Q: What does r²SCAN give for cleavage through a sheet of Co on Ru sites in the (0001) plane of Ru (space group P63/mmc) (3.95 Co per nm² or 1 per 4 primitive cells of the plane, neutral cell, cut between atomic planes 2.13 Å apart) (remark: this method missed its lab check)?
A: The change in relaxed work of separation per Co atom (bulk-to-surface segregation energy, negative if embrittling) is -0.45 eV and the relative shift of the relaxed separation work from the pure-crystal value is -5.0 %.